Relaxed structures from a DFT study of V on Si's site at the perfect screw dislocation in Si (Fd-3m)

They can include metastable forms and reference structures, such as a clean host or a free molecule. Learned potentials proposed many of the starting structures, and made any amorphous part.

The defect in the dipole's cell (Si575V, net moment 1 μB), relaxed in r2SCAN:
576
Lattice="20.3435 -18.8596 1.9249 19.8426 18.8596 -1.9245 0 0 15.3992" pbc="T T T"
Si 28.894 9.808 -0.946
Si 13.284 8.978 -0.692
Si 26.661 9.065 -0.721
Si 13.279 6.62 -0.63
Si 24.414 13.007 -0.566
Si 17.765 5.878 -0.463
Si 24.44 5.929 -0.53
Si 19.984 6.684 -0.45
Si 19.975 9.04 -0.488
Si 15.506 9.776 -0.55
Si 22.197 9.844 -0.529
Si 15.503 12.133 -0.512
Si 22.19 12.203 -0.475
Si 17.723 12.935 -0.434
Si 17.793 3.524 -0.327
Si 17.704 15.291 -0.298
Si 19.915 16.107 -0.281
Si 15.735 0.367 -0.037
Si 39.039 0.378 0.033
Si 19.851 18.459 -0.031
Si 5.597 0.442 0.084
Si 26.722 -2.663 0.338
Si 28.794 0.502 0.313
Si 13.507 -2.811 0.354
Si 5.488 2.788 0.357
Si 34.519 3.458 0.406
Si 32.304 2.627 0.532
Si 11.322 -3.703 0.643
Si 7.719 3.514 0.603
Si 11.309 -6.023 0.72
Si 7.712 5.89 0.693
Si 29.14 -6.684 0.806
Si 30.019 6.654 0.861
Si 9.931 9.026 0.945
Si 30.024 9.017 0.93
Si 9.058 -6.691 1.049
Si 9.926 6.661 1.039
Si 31.347 -5.91 1.159
Si 27.773 5.975 1.187
Si 12.162 9.779 1.192
Si 25.55 9.846 1.248
Si 12.204 2.683 1.343
Si 27.769 3.648 1.272
Si 14.409 5.853 1.341
Si 25.547 12.211 1.309
Si 6.764 -2.665 1.383
Si 16.634 6.649 1.437
Si 23.327 6.707 1.408
Si 16.628 9.006 1.392
Si 23.321 9.065 1.379
Si 18.849 9.808 1.437
Si 14.384 12.918 1.403
Si 4.545 -3.488 1.509
Si 25.568 2.799 1.522
Si 14.425 3.493 1.486
Si 21.107 5.905 1.482
Si 18.84 12.164 1.485
Si 21.058 12.969 1.474
Si 31.057 -3.602 1.594
Si 33.379 -2.855 1.644
Si 10.286 -0.548 1.6
Si 18.917 2.738 1.632
Si 21.129 3.548 1.61
Si 21.028 15.323 1.617
Si 25.496 0.445 1.82
Si 33.412 -0.506 1.882
Si 16.782 -0.429 1.946
Si 23.338 -0.38 1.899
Si 35.649 0.33 1.948
Si 2.199 0.42 1.914
Si 12.405 0.358 1.876
Si 18.989 0.387 1.894
Si 6.676 -0.339 2.03
Si 19.148 -16.128 2.194
Si 21.362 -15.309 2.208
Si 21.29 -3.538 2.195
Si 27.976 -3.411 2.215
Si 16.834 -2.783 2.176
Si 23.507 -2.722 2.228
Si 21.346 -12.952 2.333
Si 19.088 -6.701 2.329
Si 21.307 -5.892 2.333
Si 14.622 -3.59 2.285
Si 35.634 2.679 2.286
Si 4.366 3.584 2.282
Si 16.879 -12.226 2.378
Si 23.566 -12.144 2.402
Si 16.875 -9.866 2.423
Si 23.566 -9.783 2.426
Si 19.096 -9.059 2.375
Si 14.632 -5.946 2.417
Si 14.656 -13.036 2.473
Si 25.783 -6.611 2.488
Si 10.156 -2.773 2.51
Si 12.415 -9.097 2.628
Si 25.789 -8.971 2.553
Si 12.418 -6.747 2.631
Si 28.013 -5.794 2.635
Si 8.814 2.872 2.649
Si 31.161 3.456 2.578
Si 31.157 5.826 2.711
Si 28.879 0.463 2.848
Si 8.711 0.565 2.929
Si 28.896 9.823 2.907
Si 7.937 -5.869 3.041
Si 11.06 5.858 3.031
Si 32.506 -6.727 3.085
Si 28.933 2.792 3.102
Si 7.948 -3.499 3.158
Si 11.061 3.49 3.175
Si 13.283 6.646 3.225
Si 26.669 6.706 3.164
Si 13.278 9.01 3.16
Si 26.667 9.065 3.151
Si 24.443 5.931 3.33
Si 15.507 9.786 3.302
Si 22.194 9.839 3.318
Si 15.5 12.142 3.339
Si 24.411 12.998 3.272
Si 17.758 5.872 3.385
Si 19.979 6.678 3.396
Si 19.972 9.035 3.359
Si 22.188 12.196 3.372
Si 17.72 12.943 3.419
Si 34.723 -3.584 3.459
Si 3.395 -2.717 3.491
Si 15.564 2.703 3.467
Si 17.781 3.515 3.518
Si 24.461 3.576 3.45
Si 36.936 -2.783 3.562
Si 22.25 2.768 3.555
Si 17.695 15.299 3.561
Si 19.906 16.109 3.578
Si 26.784 -0.314 3.674
Si 3.242 -0.376 3.829
Si 20.106 -0.401 3.846
Si 36.874 -0.429 3.803
Si 15.605 0.359 3.821
Si 22.297 0.417 3.815
Si 39.081 0.386 3.848
Si 19.83 18.46 3.844
V 29.691 -3.505 3.852
Si 13.38 -0.457 3.924
Si 32.373 0.229 3.924
Si 5.408 0.441 3.901
Si 22.499 -16.088 4.104
Si 17.956 -3.569 4.114
Si 20.169 -2.753 4.086
Si 18.014 -15.359 4.152
Si 17.974 -5.925 4.247
Si 24.738 -3.497 4.179
Si 13.491 -2.802 4.202
Si 26.996 -2.639 4.23
Si 30.309 -0.891 4.245
Si 5.476 2.802 4.207
Si 18 -12.999 4.282
Si 24.696 -12.918 4.328
Si 20.222 -12.185 4.267
Si 20.221 -9.825 4.302
Si 22.446 -9.016 4.338
Si 15.756 -6.73 4.328
Si 22.441 -6.656 4.281
Si 34.484 3.442 4.271
Si 13.538 -12.253 4.444
Si 15.757 -9.088 4.364
Si 24.67 -5.851 4.377
Si 32.256 2.597 4.419
Si 26.921 -12.126 4.493
Si 13.54 -9.897 4.506
Si 26.924 -9.763 4.496
Si 11.259 -3.527 4.457
Si 7.661 3.697 4.486
Si 29.158 -6.597 4.648
Si 11.267 -5.903 4.555
Si 7.675 6.019 4.556
Si 29.156 -8.986 4.72
Si 30.024 6.642 4.697
Si 30.022 9.007 4.77
Si 9.931 9.067 4.789
Si 9.052 -6.672 4.907
Si 31.398 -5.847 4.939
Si 9.924 6.698 4.873
Si 27.812 5.865 5.038
Si 12.151 9.844 5.032
Si 27.831 3.486 5.133
Si 25.534 9.868 5.094
Si 31.673 -3.462 5.179
Si 6.772 -2.695 5.203
Si 12.213 2.653 5.219
Si 14.409 5.84 5.186
Si 16.628 9.004 5.24
Si 23.314 9.067 5.229
Si 25.532 12.223 5.162
Si 4.551 -3.503 5.346
Si 14.432 3.476 5.338
Si 21.099 5.908 5.33
Si 16.633 6.645 5.286
Si 23.318 6.709 5.257
Si 18.851 9.808 5.285
Si 18.844 12.165 5.333
Si 14.386 12.93 5.259
Si 21.064 12.973 5.322
Si 8.69 0.538 5.449
Si 25.593 2.783 5.371
Si 33.823 -2.743 5.472
Si 18.909 2.739 5.476
Si 21.121 3.552 5.455
Si 21.039 15.329 5.466
Si 25.705 0.44 5.636
Si 6.573 -0.369 5.734
Si 16.779 -0.432 5.747
Si 23.48 -0.373 5.738
Si 33.69 -0.398 5.732
Si 18.97 0.386 5.716
Si 2.195 0.415 5.814
Si 35.854 0.392 5.793
Si 12.299 0.327 5.869
Si 19.166 -16.123 6.033
Si 21.328 -3.529 6.024
Si 16.828 -2.784 6.013
Si 23.566 -2.718 6.05
Si 21.379 -15.312 6.05
Si 14.617 -3.594 6.128
Si 35.688 2.722 6.124
Si 4.359 3.576 6.138
Si 21.357 -12.956 6.178
Si 16.871 -12.229 6.23
Si 19.097 -9.055 6.226
Si 19.095 -6.696 6.18
Si 21.317 -5.885 6.183
Si 14.645 -13.048 6.333
Si 23.576 -12.151 6.25
Si 16.874 -9.867 6.274
Si 23.572 -9.795 6.276
Si 25.794 -6.652 6.339
Si 14.632 -5.95 6.256
Si 28.091 -3.508 6.34
Si 12.409 -9.094 6.447
Si 25.8 -9.012 6.405
Si 12.409 -6.736 6.431
Si 8.822 2.764 6.353
Si 28.02 -5.866 6.531
Si 10.161 -2.882 6.503
Si 31.121 3.467 6.453
Si 31.136 5.839 6.565
Si 30.364 -0.548 6.722
Si 28.893 9.809 6.749
Si 10.265 -0.575 6.777
Si 7.918 -5.864 6.899
Si 11.041 5.865 6.867
Si 32.479 -6.636 6.966
Si 7.914 -3.498 7.037
Si 30.333 -2.855 6.984
Si 11.029 3.493 6.991
Si 26.66 6.715 6.961
Si 13.276 9.004 6.986
Si 26.66 9.066 6.971
Si 28.917 2.754 7.101
Si 13.274 6.639 7.054
Si 15.504 9.78 7.149
Si 24.412 13.007 7.134
Si 17.763 5.881 7.236
Si 24.443 5.923 7.167
Si 19.983 6.685 7.249
Si 19.973 9.042 7.212
Si 22.196 9.846 7.17
Si 15.499 12.135 7.191
Si 22.188 12.205 7.227
Si 3.414 -2.72 7.335
Si 15.58 2.71 7.323
Si 24.458 3.568 7.289
Si 17.722 12.937 7.267
Si 34.792 -3.588 7.403
Si 22.244 2.764 7.391
Si 17.791 3.526 7.371
Si 17.727 15.29 7.436
Si 19.929 16.107 7.438
Si 36.977 -2.772 7.465
Si 32.406 0.33 7.615
Si 22.294 0.409 7.613
Si 13.568 -0.45 7.74
Si 3.37 -0.376 7.688
Si 20.086 -0.403 7.667
Si 26.683 -0.354 7.687
Si 36.879 -0.423 7.71
Si 15.733 0.367 7.659
Si 39.067 0.392 7.727
Si 19.852 18.459 7.674
Si 5.595 0.441 7.783
Si 20.178 -2.754 7.914
Si 22.49 -16.09 7.965
Si 18.052 -15.326 7.992
Si 17.958 -3.564 7.951
Si 24.68 -3.5 8.045
Si 13.502 -2.81 8.05
Si 28.793 0.544 8.04
Si 18.02 -12.976 8.127
Si 20.237 -12.173 8.11
Si 20.229 -9.819 8.148
Si 22.445 -6.658 8.13
Si 17.968 -5.921 8.093
Si 5.487 2.786 8.056
Si 34.531 3.476 8.107
Si 24.692 -12.928 8.188
Si 15.752 -9.085 8.213
Si 22.45 -9.014 8.185
Si 15.748 -6.727 8.177
Si 24.669 -5.856 8.219
Si 26.906 -2.678 8.164
Si 32.313 2.655 8.236
Si 13.524 -12.239 8.295
Si 11.318 -3.702 8.339
Si 7.718 3.511 8.302
Si 26.907 -12.127 8.394
Si 13.525 -9.872 8.351
Si 26.911 -9.776 8.382
Si 11.307 -6.022 8.417
Si 7.711 5.885 8.393
Si 29.151 -6.671 8.528
Si 29.146 -9.031 8.6
Si 30.018 6.664 8.556
Si 30.024 9.024 8.626
Si 9.056 -6.69 8.746
Si 9.926 6.656 8.738
Si 9.927 9.018 8.655
Si 31.362 -5.902 8.891
Si 27.765 6.003 8.881
Si 12.162 9.762 8.887
Si 25.55 9.844 8.945
Si 31.37 -3.544 9.046
Si 12.202 2.686 9.038
Si 27.754 3.685 8.961
Si 14.405 5.859 9.03
Si 25.547 12.21 9.007
Si 6.759 -2.666 9.085
Si 16.63 6.651 9.136
Si 23.326 6.708 9.102
Si 16.623 9.008 9.094
Si 23.321 9.065 9.076
Si 18.845 9.809 9.138
Si 14.381 12.913 9.109
Si 4.539 -3.489 9.213
Si 25.569 2.794 9.223
Si 14.422 3.498 9.178
Si 21.107 5.903 9.178
Si 18.833 12.164 9.189
Si 21.053 12.969 9.177
Si 33.595 -2.797 9.285
Si 10.284 -0.548 9.299
Si 18.916 2.737 9.327
Si 21.129 3.546 9.303
Si 21.024 15.322 9.339
Si 25.5 0.434 9.52
Si 33.48 -0.452 9.557
Si 16.78 -0.429 9.64
Si 23.336 -0.38 9.597
Si 2.199 0.417 9.617
Si 12.403 0.36 9.573
Si 18.987 0.386 9.585
Si 35.704 0.361 9.641
Si 6.672 -0.34 9.732
Si 19.162 -16.116 9.89
Si 21.372 -15.303 9.906
Si 21.291 -3.539 9.876
Si 16.834 -2.783 9.862
Si 23.506 -2.722 9.907
Si 21.35 -12.948 10.03
Si 19.09 -6.699 10.025
Si 21.309 -5.892 10.028
Si 14.621 -3.589 9.976
Si 35.658 2.705 9.983
Si 4.362 3.574 9.983
Si 16.885 -12.218 10.076
Si 23.568 -12.146 10.101
Si 16.878 -9.861 10.121
Si 23.567 -9.788 10.128
Si 19.099 -9.055 10.073
Si 14.632 -5.945 10.113
Si 14.662 -13.023 10.172
Si 25.792 -6.625 10.192
Si 28.057 -3.489 10.231
Si 10.156 -2.773 10.209
Si 12.416 -9.094 10.324
Si 25.787 -8.98 10.261
Si 12.418 -6.745 10.328
Si 8.812 2.868 10.349
Si 31.157 3.481 10.277
Si 28.026 -5.856 10.38
Si 31.154 5.845 10.408
Si 28.801 0.564 10.547
Si 8.708 0.562 10.629
Si 28.896 9.824 10.607
Si 7.937 -5.87 10.739
Si 11.058 5.852 10.733
Si 32.513 -6.751 10.81
Si 28.907 2.871 10.805
Si 7.949 -3.499 10.857
Si 11.06 3.486 10.875
Si 13.284 6.634 10.922
Si 26.665 6.714 10.867
Si 13.277 8.993 10.862
Si 26.665 9.071 10.852
Si 30.244 -2.78 10.977
Si 24.44 5.935 11.025
Si 15.501 9.784 11.005
Si 22.195 9.837 11.017
Si 24.412 12.995 10.973
Si 24.453 3.582 11.142
Si 17.757 5.871 11.082
Si 19.978 6.676 11.094
Si 19.972 9.033 11.058
Si 15.491 12.142 11.05
Si 22.188 12.194 11.071
Si 17.709 12.943 11.124
Si 34.703 -3.594 11.205
Si 3.392 -2.721 11.203
Si 15.562 2.706 11.162
Si 17.781 3.514 11.215
Si 36.917 -2.786 11.288
Si 22.243 2.771 11.251
Si 17.652 15.297 11.292
Si 19.877 16.105 11.295
Si 26.756 -0.333 11.399
Si 3.237 -0.379 11.534
Si 20.096 -0.4 11.54
Si 36.873 -0.433 11.515
Si 15.605 0.361 11.516
Si 22.284 0.42 11.508
Si 13.38 -0.456 11.621
Si 32.491 0.347 11.6
Si 5.403 0.435 11.605
Si 39.08 0.383 11.555
Si 19.819 18.455 11.554
Si 22.496 -16.093 11.805
Si 18.033 -15.345 11.849
Si 17.945 -3.569 11.802
Si 20.152 -2.753 11.765
Si 17.972 -5.924 11.943
Si 24.632 -3.488 11.9
Si 13.495 -2.802 11.899
Si 30.371 -0.561 11.881
Si 5.471 2.794 11.91
Si 18.008 -12.988 11.981
Si 24.687 -12.932 12.029
Si 20.228 -12.18 11.965
Si 20.22 -9.823 12.001
Si 22.442 -9.018 12.037
Si 15.755 -6.727 12.026
Si 22.435 -6.659 11.979
Si 26.85 -2.665 11.996
Si 34.518 3.483 11.968
Si 13.541 -12.243 12.143
Si 15.758 -9.084 12.063
Si 24.655 -5.85 12.069
Si 32.296 2.674 12.112
Si 26.909 -12.15 12.196
Si 13.54 -9.89 12.204
Si 26.909 -9.796 12.202
Si 11.263 -3.527 12.154
Si 7.656 3.685 12.189
Si 11.269 -5.903 12.254
Si 7.668 6.003 12.259
Si 29.137 -9.043 12.446
Si 29.145 -6.686 12.37
Si 30.022 6.647 12.401
Si 9.925 9.027 12.505
Si 30.022 9.011 12.472
Si 9.054 -6.671 12.606
Si 9.919 6.67 12.584
Si 31.395 -6.022 12.714
Si 27.806 5.882 12.747
Si 27.815 3.508 12.849
Si 12.155 9.771 12.76
Si 25.536 9.867 12.798
Si 31.381 -3.709 12.876
Si 6.777 -2.698 12.904
Si 12.214 2.651 12.92
Si 14.409 5.837 12.889
Si 16.628 9.001 12.94
Si 23.315 9.066 12.928
Si 25.534 12.221 12.863
Si 4.558 -3.506 13.049
Si 14.434 3.474 13.039
Si 21.098 5.907 13.029
Si 16.633 6.642 12.986
Si 23.317 6.71 12.956
Si 18.851 9.805 12.984
Si 18.844 12.163 13.031
Si 14.363 12.917 12.97
Si 21.064 12.971 13.021
Si 33.569 -2.823 13.136
Si 25.575 2.802 13.068
Si 8.691 0.533 13.151
Si 18.907 2.739 13.175
Si 21.119 3.552 13.155
Si 21.041 15.328 13.163
Si 25.668 0.462 13.33
Si 33.65 -0.463 13.436
Si 6.574 -0.372 13.436
Si 16.776 -0.431 13.446
Si 23.448 -0.365 13.437
Si 18.966 0.386 13.416
Si 2.187 0.41 13.519
Si 35.817 0.353 13.497
Si 12.302 0.325 13.57
Si 19.164 -16.126 13.736
Si 21.257 -3.532 13.723
Si 16.829 -2.782 13.712
Si 23.457 -2.712 13.744
Si 21.376 -15.317 13.752
Si 14.618 -3.593 13.827
Si 35.672 2.695 13.824
Si 4.353 3.57 13.84
Si 21.352 -12.96 13.879
Si 16.882 -12.215 13.93
Si 19.097 -9.053 13.926
Si 19.088 -6.697 13.88
Si 21.305 -5.888 13.879
Si 14.661 -13.02 14.033
Si 23.57 -12.157 13.951
Si 16.876 -9.858 13.974
Si 23.562 -9.801 13.976
Si 25.78 -6.658 14.03
Si 14.633 -5.949 13.956
Si 28.011 -3.501 14.025
Si 12.409 -9.092 14.149
Si 25.787 -9.019 14.102
Si 12.41 -6.734 14.132
Si 8.823 2.758 14.056
Si 28 -5.869 14.216
Si 10.168 -2.884 14.203
Si 31.124 3.467 14.155
Si 31.136 5.839 14.267
Si 30.357 -0.635 14.404
Si 10.268 -0.577 14.477
Si 7.921 -5.866 14.599
Si 11.043 5.853 14.575
Si 32.495 -6.741 14.694
Si 7.921 -3.499 14.737
Si 11.031 3.484 14.697
Si 26.661 6.713 14.676
Si 30.228 -2.94 14.76
Si 28.919 2.731 14.792
Si 3.416 -2.721 15.032
Si 15.581 2.71 15.026
Si 24.451 3.576 14.993
Si 34.602 -3.596 15.107
Si 22.239 2.769 15.095
Si 36.844 -2.793 15.17
Si 32.38 0.293 15.313
Si 22.282 0.416 15.32
Si 13.571 -0.451 15.442
Si 3.372 -0.376 15.387
Si 20.078 -0.401 15.371
Si 36.842 -0.442 15.422
Si 26.649 -0.325 15.365
Si 20.159 -2.751 15.632
Si 22.483 -16.095 15.668
Si 18.038 -15.344 15.694
Si 17.946 -3.563 15.662
Si 24.551 -3.517 15.713
Si 18.011 -12.99 15.828
Si 20.229 -12.183 15.812
Si 20.219 -9.828 15.849
Si 22.426 -6.67 15.829
Si 17.966 -5.92 15.796
Si 24.685 -12.934 15.889
Si 15.752 -9.085 15.915
Si 22.438 -9.024 15.884
Si 15.746 -6.726 15.879
Si 24.645 -5.867 15.907
Si 13.525 -12.238 15.997
Si 26.899 -12.135 16.094
Si 13.524 -9.872 16.053
Si 26.9 -9.788 16.076
Si 29.128 -9.041 16.297
